Calculated properties

- tetragonal YSi3 in I4/mmm, #139: DFT (r2SCAN) electron–phonon coupling constant λ 0.61, relative contribution of the three lowest phonon branches to λ 15 %, superconducting transition temperature 3.6 K, superconducting critical temperature Tc (anisotropic calculation) 3.7 K, McMillan Tc 4.0 K, Allen–Dynes Tc 4.1 K
- CoSbTe in Pmn21: DFT (r2SCAN) electron–phonon coupling constant λ 0.07, relative contribution of the three lowest phonon branches to λ 18 %, superconducting transition temperature 0.00 K, superconducting critical temperature Tc (anisotropic calculation) 0.00 K, renormalized Sommerfeld coefficient γ0(1 + λep) 1.4 mJ/(K² mol of formula units), total density of states at EF (spin up + spin down) 0.19 per eV per atom
- V-phase AlSc2Si2: DFT (r2SCAN) electron–phonon coupling constant λ 0.27, relative contribution of the three lowest phonon branches to λ 14 %, superconducting transition temperature 0.00 K, superconducting critical temperature Tc (anisotropic calculation) 0.00 K, renormalized Sommerfeld coefficient γ0(1 + λep) 4.6 mJ/(K² mol of formula units), total density of states at EF (spin up + spin down) 0.31 per eV per atom
- hexagonal Y5Ge3 in P63/mcm, #193: DFT (r2SCAN) electron–phonon coupling constant λ 0.28, relative contribution of the three lowest phonon branches to λ 19 %, superconducting transition temperature 0.00 K, superconducting critical temperature Tc (anisotropic calculation) 0.00 K, renormalized Sommerfeld coefficient γ0(1 + λep) 12 mJ/(K² mol of formula units), total density of states at EF (spin up + spin down) 0.51 per eV per atom
- orthorhombic FeTaP in Pnma, #62: PBEsol + spin-orbit coupling electron–phonon coupling constant λ 0.14, relative contribution of the three lowest phonon branches to λ 10 %, superconducting transition temperature 0.00 K, superconducting critical temperature Tc (anisotropic calculation) 0.00 K, renormalized Sommerfeld coefficient γ0(1 + λep) 2.0 mJ/(K² mol of formula units), total density of states at EF (spin up + spin down) 0.25 per eV per atom
- orthorhombic Ga4CuPdY2 in Amm2, #38: DFT (r2SCAN) electron–phonon coupling constant λ 0.30, relative contribution of the three lowest phonon branches to λ 21 %, superconducting transition temperature 0.00 K, superconducting critical temperature Tc (anisotropic calculation) 0.00 K, renormalized Sommerfeld coefficient γ0(1 + λep) 6.8 mJ/(K² mol of formula units), total density of states at EF (spin up + spin down) 0.28 per eV per atom
- trigonal Ga3CuY2 in P3m1, #156: DFT (r2SCAN) electron–phonon coupling constant λ 0.18, relative contribution of the three lowest phonon branches to λ 25 %, superconducting transition temperature 0.00 K, superconducting critical temperature Tc (anisotropic calculation) 0.00 K, renormalized Sommerfeld coefficient γ0(1 + λep) 3.1 mJ/(K² mol of formula units), total density of states at EF (spin up + spin down) 0.19 per eV per atom
- Ba4Nb3O10 in I4/mmm: DFT (r2SCAN) electron–phonon coupling constant λ 0.23, relative contribution of the three lowest phonon branches to λ 6 %, superconducting transition temperature 0.00 K, superconducting critical temperature Tc (anisotropic calculation) 0.00 K, renormalized Sommerfeld coefficient γ0(1 + λep) 12 mJ/(K² mol of formula units), total density of states at EF (spin up + spin down) 0.25 per eV per atom